Computed values

crystal & symmetry & system & theory & remark & result \\
\hline
reaction Ti(C6H6)2* → Ti(cyclo[CCHCHCHCHCH])(C6H6)* + H* on Si-terminated C54-TiSi2(111) precovered with 1.7 C6H6 per nm² & - & in-plane cell area 1.82 nm² & harmonic transition-state theory on RPBE//rev-vdW-DF2 & the barrier may be too low, as DFT didn't follow the whole path; may be too fast, as any rise to the separated fragments isn't counted; the reactant is unbound in this method, so this means little & 200 °C forward rate constant, log10(k/s⁻¹) 3.2; 300 °C forward rate constant, log10(k/s⁻¹) 4.7; 400 °C forward rate constant, log10(k/s⁻¹) 5.8 \\
amorphous In-Ga mixed oxide with a molar In-to-Ga ratio of 1:2 & - & In atom (bonded to 4 O and 1 H; to 5 O without the defect; 1.87 Å from the defect) at interstitial H (charge -1; as H on metal; nearest metals Ga at 1.6 Å, In at 1.9 Å, Ga at 2.9 Å, Ga at 3.3 Å and In at 3.6 Å) & LAK on r2SCAN geometries & such values missed their lab check, which had only other elements; a learned potential made the glass; usually not the lowest form at this charge & C_Q(¹¹⁵In) 208 MHz \\
zincite (ZnO) & - & defect pair of an aluminum-on-zinc substitution and a silver-on-zinc substitution, charge +1, C1 symmetry, local vibrational mode: the 2nd highest of 8, mainly a stretch of O-Al & HSE06 at r2SCAN's lattice & its lab check passed, but had no case like this & vibrational frequency in the harmonic approximation 701 1/cm \\
diamond-cubic Ge & - & defect pair of a carbon substitutional and a bismuth substitutional, lowest-energy configuration for each charge state & HSE06 hybrid DFT & - & shift of the defect formation energy on -1.5% hydrostatic volume change, q = +1, Fermi level pinned at the valence band maximum -69 meV; shift of the defect formation energy on +1.5% hydrostatic volume change, q = +1, Fermi level pinned at the valence band maximum 66 meV; strain-induced change in formation energy of the defect in charge state +1 with the Fermi level at the valence band maximum, most favourable orientation, (001) biaxial strain of -2% -29 meV; strain-induced change in formation energy of the defect in charge state +1 with the Fermi level at the valence band maximum, most favourable orientation, (001) biaxial strain of +2% 283 meV; ΔE$_{form}$ (-1% strain, uniaxial stress ∥ [110], q = +1, E$_{F}$ at VBM, most stable orientation) 30 meV; ΔE$_{form}$ (+1% strain, uniaxial stress ∥ [110], q = +1, E$_{F}$ at VBM, most stable orientation) 63 meV \\
monoclinic HfO$_{2}$ & P2$_{1}$/c, monoclinic & defect pair of a strontium-on-hafnium substitution and a nitrogen-on-oxygen substitution, charge +3, on the O site with 3 Hf at 2.04 to 2.14 Å, atom: O with 1 N at 1.27 Å, 2 Hf at 2.24 to 2.63 Å and 1 Sr at 2.40 Å, 1.3 Å from the defect & PBEsol ΔSCF on r2SCAN geometries & such values missed their lab check; less sure, as charge may have moved towards the hole & oxygen 1s core-electron binding energy minus its value at the same site in the defect-free lattice 4.29 eV; O 1s core-level shift with respect to the site-averaged pristine bulk value 4.05 eV \\
SiHI2 adsorbed on Si-terminated Mo3Si(110) precovered with 17.0 O per nm² & - & 1.35 nm² cell & rev-vdW-DF2 & the surface itself rearranges; the layer rearranges into a lower form than its reference; the layer has a lower arrangement that the search missed; the search may have missed a lower arrangement of the layer; may include a further rebuilding of the surface & d$_{min}$(Si_ads-Si_surf) 2.35 Å; length of the I–Si bond in the adsorbed state 2.46 Å; length of the Si–H bond in the adsorbed state 1.49 Å \\
a-In–Ga–Zn–O with cation ratio In:Ga:Zn = 1:2:1 & - & Zn atom (bonded to 4 O; 3.78 Å from the defect) at interstitial H (charge -1; as H on metal; nearest metals Ga at 1.6 Å, Ga at 1.8 Å, Ga at 2.8 Å, In at 3.0 Å and Ga at 3.2 Å) & LAK on r2SCAN geometries & such values missed their lab check; a learned potential made the glass; usually not the lowest form at this charge & ⁶⁷Zn quadrupolar coupling constant C_Q 25.4 MHz \\
amorphous SiO2 with 4.1 OH per nm² & - & etch step (*O)SiF3 + HF(g) + iPrOH(g) → *OH + CH3(CH(CH3)(OH))(g) + SiF4(g) (HF breaking the last Si-O back bond, with iPrOH as the proton's relay; once the site has reacted with 2 HF), at the Si that starts bonded to F at 1.56, F at 1.57, F at 1.57 and O at 1.60 Å, whose 1.60 Å bond breaks, 1.45 nm² cell & r2SCAN+rVV10 & one patch of a glass that a learned potential made; one site of one small amorphous model; the surface is metastable, as it has a lower form & highest occupied orbital energy of the initial slab on the absolute vacuum scale -8.19 eV; slab LUMO energy vs. vacuum before the reaction step -1.76 eV; E$_{HOMO}$ − E$_{vac}$ of the slab (after the step, any gaseous product desorbed) -8.07 eV; E$_{LUMO}$ of the reacted slab (E$_{vac}$ = 0, any gas product removed) -1.64 eV \\
MgO & Fm-3m, cubic & defect pair of an oxygen monovacancy and a titanium-on-magnesium substitution, charge 0, spin 1, about C4v symmetry, nucleus: O with 6 Mg at 2.09 to 2.12 Å, 3.59 Å from the atom with the most spin, mean of 4 alike & DD-PBE0 on HSE06 geometries & - & isotropic part of the ¹⁷O hyperfine tensor -2.21 MHz; uniaxial hyperfine constant b of the oxygen-17 nucleus (A∥ = a + 2b) -0.69 MHz; C$_{Q}$(¹⁷O) -0.02 MHz; spin density integrated over the atom's Voronoi cell 0.007 electrons \\
a-In–Ga–Zn–O with cation ratio In:Ga:Zn = 3:1:2 & - & O atom (bonded to 2 In and 2 Zn; 3.29 Å from the defect) at an O vacancy holding one H (charge -1; as H on metal; the missing O was bonded to 3 In and 1 Ga; nearest metals In at 2.0 Å, Ga at 2.1 Å, In at 2.2 Å, In at 2.2 Å and Zn at 3.3 Å) & HSE06 on r2SCAN geometries & such values missed their lab check; a learned potential made the glass; it may ionize in a larger cell; metals trap two of the electrons, and in HSE06 such forms are almost never as stable as charge +1 & ¹⁷O quadrupolar coupling constant C_Q 2.49 MHz \\
layered hexagonal AlN alloyed with Y (33.3% of the cation sublattice), flat layers imposed & - & film constrained in plane to the (0001) net of the wurtzite phase, equibiaxial strain +2%, alloy modeled by one Al$_{32}$Y$_{16}$N$_{48}$ SQS & r2SCAN+rVV10 & - & mean q$_{B}$(Al) 2.49 e; mean q$_{B}$(Y) 1.95 e; mean q$_{B}$(N) -2.31 e \\
rhombohedral LaAlO3 & R-3c & B on O's site & r2SCAN with HSE06 band edges & - & zero-phonon transition energy for electron capture by the q = +4 defect 2.80 eV; relaxation energy for electron capture in charge state +4 2.21 eV \\
amorphous Ga-Zn mixed oxide with a molar Ga-to-Zn ratio of 1:5 & - & Zn atom (bonded to 4 O at 1.97 to 2.02 Å), quenched structure 7, no defects & r2SCAN with semicore states & such values missed their lab check; a learned potential made the glass & ⁶⁷Zn quadrupolar coupling constant C_Q 21.0 MHz \\
hydroxylated bixbyite In$_{2}$O$_{3}$(111), OH_br density = 3.4 nm⁻² (br = bridging) & - & reaction O-SnMe(NMe2)2* + H2O → O-SnMe(NMe2)(OH)* + HNMe2 (co-reactant's ligand exchange; following O-H* + SnMe(NMe2)3 → O-SnMe(NMe2)2* + HNMe2; the grafted Sn is bonded to one O of the surface), A = 1.78 nm² per surface cell & transition-state theory on HSE06-D3(BJ)//r2SCAN+rVV10 & r2SCAN+rVV10 missed its lab check on barriers; the barrier may be largely the molecule's release from another site & base-10 logarithm of the per-site rate (s⁻¹, per free site) of barrier crossing from the gas at 1 Torr and 200 °C 2.0; base-10 logarithm of the per-site rate (s⁻¹, per free site) of barrier crossing from the gas at 1 Torr and 300 °C 1.9; base-10 logarithm of the per-site rate (s⁻¹, per free site) of barrier crossing from the gas at 1 Torr and 400 °C 1.8; log10 of the rate constant in s⁻¹ from the adsorbed state at 100 °C 2.0; log10 of the rate constant in s⁻¹ from the adsorbed state at 200 °C 4.3; log10 of the rate constant in s⁻¹ from the adsorbed state at 300 °C 5.8 \\
gaseous Cu(nacnac)(PF3) & - & name: (N,N'-dimethyl-2,4-pentanediiminato)(trifluorophosphine)copper & ωB97M-V without VV10//ωB97X-D3(BJ) & - & dipole moment μ 0.97 D \\
monoclinic Ga$_{2}$O$_{3}$ & - & defect pair of a chlorine-on-oxygen substitution and a carbon-on-oxygen substitution, charge 0, spin 1/2, on the O site with 3 Ga at a mean 1.91 Å and the O site with 4 Ga at a mean 2.01 Å, about Cs symmetry, nucleus: Ga with 3 O at 1.84 to 1.88 Å and 1 C at 1.91 Å, 1.91 Å from the atom with the most spin & HSE06 hybrid DFT & this charge is never the stable one; the isotropic part lacks core polarization & ⁶⁹Ga isotropic hyperfine coupling -128 MHz; ⁶⁹Ga anisotropic hyperfine parameter b (A∥ = a + 2b) 6.54 MHz \\
freestanding (101)-oriented Hf$_{0.5}$Zr$_{0.5}$O$_{2}$ thin film 4 cation layers thick, cut from the ferroelectric orthorhombic Pca2_1 phase & - & polarization along the c axis, alternating Hf/Zr layers, bare surfaces & r2SCAN on r2SCAN+rVV10 geometries & not checked against measurements; it may have no barrier to the lower form; only metastable & E$_{vac}$(P+ face) − E$_{vac}$(P− face) -0.95 eV \\
amorphous Ga-Zn mixed oxide with a molar Ga-to-Zn ratio of 1:1 & - & O atom (bonded to 2 Ga and 1 Zn; to 3 Ga without the defect; 3.37 Å from the defect) at an O vacancy (charge +2; the missing O was bonded to 1 Ga and 2 Zn; nearest metals Zn at 2.5 Å, Zn at 2.5 Å, Ga at 2.8 Å, Ga at 3.1 Å and Ga at 3.4 Å) & HSE06 on r2SCAN geometries & such values missed their lab check; a learned potential made the glass; includes a lasting rearrangement of the glass & ¹⁷O quadrupolar coupling constant C_Q 4.77 MHz \\
clean (001) surface of GaAs in the c(4×4)α reconstruction & - & reaction GaCl3(g) → GaCl2* + Cl* (dissociative adsorption; GaCl2 goes to the As atom and Cl to the Ga atom) at the two atoms of one dimer (bare Ga and bare As), site: central dimer of a block, cell area: 1.28 nm² & r2SCAN+rVV10 & - & product-state bond length of the newly formed Ga–As bond 2.69 Å; product-state bond length of the newly formed Cl–Ga bond 2.17 Å \\
interstitial H atom beneath the Ru(10-10) surface & - & H coverage 14.4 atoms/nm² (10 per cell), most weakly bound atom at its most stable site 2.15–4.3 Å below the surface, the rest staying adsorbed & rev-vdW-DF2 & - & H z-coordinate relative to the top atoms of the clean slab (positive towards vacuum) -3.82 Å; H–Ru NN distance 1.91 Å; distance from H to its nearest H neighbor in the adlayer 5.16 Å; Bader charge of the hydrogen atom -0.17 e \\
3C-SiC (F-43m) at a substitutional Tl doping level of 7.6×10²⁰/cm³ (1.56% of C sites) & - & neutral dopants arranged periodically, fixed undoped r2SCAN cell, without spin-orbit interaction & LAK on r2SCAN geometries & not checked against measurements & normalized valence-band group velocity (to the undoped band), corrected for dopant-superlattice folding, at the one-hole-per-dopant level 0.88; unfolded valence-band spectral weight retained at the filling level for one hole per dopant atom 82 %; Tl share of the valence band at the Fermi level for one hole per dopant 0.5 %; undoped valence-band weight on the to-be-substituted atom at E$_{F}$ for a hole density equal to the dopant density 1.1 % \\
Ta & Im-3m & randomly placed Ru atoms on Ta sites, 6.0 per 100 lattice sites, atoms at rest, averaged over directions & PBEsol + Kubo-Greenwood & - & residual resistivity ρ$_{0}$ 9.9 μΩ·cm; residual electrical resistivity normalized by defect concentration 1.7 μΩ cm per % of sites \\
acid-hydrolytic rupture of the Si–N linkage of SiF$_{3}$-NHSiH$_{3}$ (a molecular model of silicon nitride) by H$_{3}$O⁺ in aqueous media & - & extra explicit waters: 2, etchant: 1 M, mechanism: associative, path: alternative to the lowest found & LC-ωPBE-D3(BJ)/SMD//B3LYP-D4 & this method missed its lab check; ωB97M-V's Si-N barriers are far below those from measured etch rates & free energy of activation ΔG$_{act}$ (25 °C, max. rise from reactants or any prior minimum) 56.6 kJ mol⁻¹ \\
one Ne atom on free-standing graphene with one N_4V_2 centre (a divacancy whose 4 rim atoms are N) & - & - & transition-state theory on r2SCAN+rVV10 & not checked against measurements; rough, by a factor of ten or more; no tunnelling & log10(k/s⁻¹) for crossing the permeation barrier, per pore, from the gas at 1 bar and 25 °C -47.0; log10 A (through-sheet barrier-crossing prefactor A in s⁻¹ per opening, from gas at 1 bar, 25 °C) 5.4; log10(k/s⁻¹) for crossing the permeation barrier, per pore, from the gas at 1 bar and 400 °C -17.5; log10 A (through-sheet barrier-crossing prefactor A in s⁻¹ per opening, from gas at 1 bar, 400 °C) 5.7 \\